amorphous In-Zn oxide (In:Zn = 1:1), Zn atom (bonded to 4 O; to 5 O without the defect; 3.11 Å from the defect) at interstitial H (charge -1; as a hydroxyl; nearest metals In at 2.5 Å, In at 2.5 Å, In at 2.7 Å, Zn at 2.8 Å and In at 2.9 Å) | HSE06 on r2SCAN geometries (remark: such values missed their lab check; a learned potential made the glass; it may ionize in a larger cell; metals trap two of the electrons, and in HSE06 such forms are almost never as stable as charge +1) | ⁶⁷Zn quadrupolar coupling constant C_Q: 20.9 MHz
bare Ir(111), surface Ir atom (bonded to 9 Ir, and to Cl of the adsorbate; 0.1 Å above the adsorbate-free surface's top heavy atom; one of 2 alike) beside intact adsorbed WOCl4, coverage 0.98 per nm² | RPBE ΔSCF on r2SCAN+rVV10 geometries (remark: its lab check passed, but had no case like this; partly dissociated, with a bond stretched by over 18%; at best metastable, as a reacted form is lower) | Ir 4f7/2 core-level binding energy (CLBE, Fermi-level reference, aligned to one measured peak): 60.60 eV | Ir 4f7/2 binding energy shift relative to the substrate peak: -0.21 eV
substitutional silver on an ruthenium site in a-Ru₄₆W₂₈N₂₆, mean over sites | r²SCAN (remark: a learned potential made the glass) | QTAIM charge of Ag: -0.12 e | volume enclosed by the zero-flux surfaces around Ag: 15.4 Å³ | Ag magmom: 0 μB | first-neighbour distance of the Ag atom: 2.44 Å
C3≡Si• dangling bond near the SiO₂/4H-SiC(11-20) interface, 0.8 Å into the 4H-SiC from interface 1, total charge 0, reaction: Si-H + HF → Si-F + H2 | r2SCAN + transition-state theory with a kT/h prefactor (remark: one path at one site in one model; not checked against measurements) | common logarithm of the forward rate coefficient in s⁻¹, with zero-point correction, at 125 °C: -10.4 | common logarithm of the forward rate coefficient in s⁻¹, with zero-point correction, at 400 °C: -0.6 | log10(k_reverse [s⁻¹]) at 125 °C, incl. ZPE: -4.0 | log10(k_reverse [s⁻¹]) at 400 °C, incl. ZPE: 3.1
gaseous InBr3, name: indium tribromide | binary-encounter-Bethe (BEB) theory on G0W0 levels//ωB97X-D3(BJ) (remark: not checked against measurements) | total electron impact ionisation cross-section at 100 eV: 15.3 Å² | total electron impact ionisation cross-section at 200 eV: 11.8 Å² | total electron impact ionisation cross-section at 500 eV: 6.85 Å² | total electron impact ionisation cross-section at 1000 eV: 4.15 Å²
SiH₃SiH₂ on Br/Mo(321) at an Br precoverage of 6.3 atoms/nm², 1.11 nm² cell | RPBE//rev-vdW-DF2 (remark: the same calculation in rev-vdW-DF2 missed its lab check on clean surfaces; the layer rearranges into a higher form than its reference, and a lower one may exist; an adsorbate has partly split; an adsorbed state may be short-lived) | change in adsorption energy relative to the clean surface (positive = weaker binding): 2.35 eV
a bilayer of α-In2Se3-type Al2Se3 (fourfold side down) sliding from AbBcA BcCaB to AbBcA CaAbC stacking, sites lettered from the bottom, anions in capitals | optB86b-vdW (remark: not checked against measurements; rough, as the gap is nearly or fully closed; sensitive to the choice of valence shells) | interlayer binding energy (in AbBcA BcCaB stacking): 19.86 meV/Å² | peak interlayer shear stress (out of AbBcA BcCaB stacking): 320 MPa
gas-phase protolysis Ir(EtCp)(CO)2 + HCl → IrCl(CO)2 + EtCpH, EtCpH: 1-ethylcyclopentadiene | transition-state theory with Eckart tunneling on PW6B95-D3(BJ)//ωB97X-D3(BJ) (remark: the same calculation in ωB97M-V missed its lab check on rates; a lower saddle may exist) | log₁₀[k_∞(100 °C)/(cm³ molec⁻¹ s⁻¹)]: -29.9 | log₁₀[k_∞(200 °C)/(cm³ molec⁻¹ s⁻¹)]: -26.5 | log₁₀[k_∞(300 °C)/(cm³ molec⁻¹ s⁻¹)]: -24.2 | log₁₀[k_∞(400 °C)/(cm³ molec⁻¹ s⁻¹)]: -22.6